Computed values

AuAsO₄ (C2/c, monoclinic) was studied in r2SCAN, where its K_0 equals 28 GPa.